First-principles data

According to PBE0-D3(BJ)//ωB97X-D3(BJ), the gas-phase ion-pair formation e⁻ + Ga(NHMe)3 → Ga(NHMe)2⁻ + NHMe⁺ (rearranged) + e⁻ (remark: not checked against measurements) has a thermochemical threshold energy at 0 K of 7.96 eV.
According to r2SCAN-D4//ωB97X-D3(BJ), dissociative electron ionisation of isolated SnCl3(NiPr2) (products: SnCl3, rearranged NiPr2⁺, 2 e⁻) (remark: not checked against measurements) has a thermochemical threshold energy at 0 K of 7.45 eV.
At the B2GP-PLYP-D3(BJ)//ωB97X-D3(BJ) level, electron ionization of gaseous RuCl(CO) with neutral loss of RuCl to leave CO⁺ and 2 free electrons (remark: not checked against measurements; a ground state's spin is unsure) shows a thermochemical threshold energy at 0 K of 15.98 eV.
According to r2SCAN-D4//ωB97X-D3(BJ), the gas-phase dissociative electron attachment e⁻ + AlMe2(NEtMe) → AlMe2⁻ + NEtMe (remark: not checked against measurements) has a thermochemical threshold energy at 0 K of 3.02 eV.
According to r2SCAN-D4//ωB97X-D3(BJ), dissociative electron attachment to gas-phase Co(O)H yielding O⁻ and CoH (remark: not checked against measurements) has a thermochemical threshold energy at 0 K of 2.93 eV.
According to CCSD(T)//ωB97X-D3(BJ), the gas-phase dissociative electron attachment e⁻ + Si(NEt2) → Si + NEt2⁻ (remark: not checked against measurements) has a thermochemical threshold energy at 0 K of 3.17 eV.
At the B2GP-PLYP-D3(BJ)//ωB97X-D3(BJ) level, the gas-phase ion-pair formation e⁻ + ZrCl4(py) → ZrCl3(py)⁺ + Cl⁻ + e⁻ (py: pyridine) (remark: not checked against measurements) shows a thermochemical threshold energy at 0 K of 6.84 eV.
According to ωB97M-V//ωB97X-D3(BJ), the gas-phase dissociative electron attachment e⁻ + AlH2(nBu) → AlH2⁻ + nBu (remark: not checked against measurements) has a thermochemical threshold energy at 0 K of 2.31 eV.
At the PBE0-D3(BJ)//ωB97X-D3(BJ) level, the gas-phase dissociative ionization e⁻ + Zr(NCO)(OMe)3 → Zr(NCO)(OMe)2 + OCH3⁺ (rearranged) + 2 e⁻ (remark: not checked against measurements) shows a thermochemical threshold energy at 0 K of 12.09 eV.
According to r2SCAN-D4//ωB97X-D3(BJ), the gas-phase electron-impact dissociative ionization SnH3F + e⁻ → H⁺ + SnH2F + 2e⁻ (remark: not checked against measurements) has a thermochemical threshold energy at 0 K of 16.66 eV.
According to r2SCAN-D4//ωB97X-D3(BJ), the gas-phase ion-pair formation e⁻ + ReO(NH2) → Re(NH2)⁺ + O⁻ + e⁻ (remark: not checked against measurements) has a thermochemical threshold energy at 0 K of 12.65 eV.
According to ωB97M-V//ωB97X-D3(BJ), the gas-phase dissociative ionization e⁻ + Zn(CH2Ph)Cl → Zn(CH2Ph)⁺ + Cl + 2 e⁻ (remark: not checked against measurements) has a thermochemical threshold energy at 0 K of 11.39 eV.
According to CCSD(T)//ωB97X-D3(BJ), the gas-phase dissociative electron attachment e⁻ + SiH3Ph → SiH2Ph⁻ + H (remark: not checked against measurements) has a thermochemical threshold energy at 0 K of 2.33 eV.
According to CCSD(T)//ωB97X-D3(BJ), the gas-phase dissociative ionization e⁻ + SiMe2(OSiMe3) → SiMe2⁺ + OSiMe3 + 2 e⁻ (remark: not checked against measurements) has a thermochemical threshold energy at 0 K of 12.46 eV.
At the B2GP-PLYP-D3(BJ)//ωB97X-D3(BJ) level, the gas-phase dissociative electron attachment e⁻ + ZrF → Zr⁻ + F (remark: not checked against measurements; a ground state's spin is unsure; spin-contaminated; an atom's spin-orbit lowering may be too small) shows a thermochemical threshold energy at 0 K of 6.11 eV.
At the CCSD(T)//ωB97X-D3(BJ) level, the gas-phase dissociative electron attachment e⁻ + SbCl → Sb⁻ + Cl (remark: not checked against measurements) shows a thermochemical threshold energy at 0 K of 2.00 eV.
According to B2GP-PLYP-D3(BJ)//ωB97X-D3(BJ), the gas-phase dissociative ionization e⁻ + MgCl(OiPr) → MgCl⁺ + OiPr + 2 e⁻ (remark: not checked against measurements) has a thermochemical threshold energy at 0 K of 11.87 eV.
At the ωB97M-V//ωB97X-D3(BJ) level, the electron-induced dipolar dissociation of gaseous GeOI into O⁻ and GeI⁺ (remark: not checked against measurements) shows a thermochemical threshold energy at 0 K of 9.78 eV.
At the r2SCAN-D4//ωB97X-D3(BJ) level, the polar dissociation of an isolated MoBr2(CO) molecule to MoBr2⁻ and CO⁺ by electron impact (remark: not checked against measurements) shows a thermochemical threshold energy at 0 K of 12.63 eV.
According to CCSD(T)//ωB97X-D3(BJ), the gas-phase ion-pair formation e⁻ + WCl3(NH2) → WCl3⁺ + NH2⁻ + e⁻ (remark: not checked against measurements; a ground state's spin is unsure) has a thermochemical threshold energy at 0 K of 11.08 eV.
According to CCSD(T)//ωB97X-D3(BJ), the H⁺ + Nb + 2e⁻ channel in the electron ionization of gas-phase NbH (remark: not checked against measurements) has a thermochemical threshold energy at 0 K of 16.29 eV.
According to PBE0-D3(BJ)//ωB97X-D3(BJ), the gas-phase electron-impact dissociative ionization IrOBr3 + e⁻ → O⁺ + IrBr3 + 2e⁻ (remark: not checked against measurements) has a thermochemical threshold energy at 0 K of 17.73 eV.
At the ωB97M-V//ωB97X-D3(BJ) level, the gas-phase dissociative ionization e⁻ + SiMe2(SiMe3) → SiMe2 + SiMe3⁺ + 2 e⁻ (remark: not checked against measurements) shows a thermochemical threshold energy at 0 K of 8.31 eV.
At the ωB97M-V//ωB97X-D3(BJ) level, the gas-phase dissociative electron attachment e⁻ + SiCl2I2 → SiCl2I⁻ + I (remark: not checked against measurements) shows a thermochemical threshold energy at 0 K of -0.20 eV.